Computed values

## a-InGaZnO4 model prepared by cooling at 270 K/ps, Zn atom (bonded to 4 O; 3.81 Å from the defect) at an O vacancy holding one H (charge +1; as H on metal; the missing O was bonded to 2 In and 1 Ga; nearest metals Ga at 1.5 Å, In at 2.2 Å, In at 2.7 Å, Ga at 3.5 Å and Ga at 3.6 Å)
LAK on r2SCAN geometries results
remark: such values missed their lab check; a learned potential made the glass
quadrupole coupling C_Q of ⁶⁷Zn: -21.9 MHz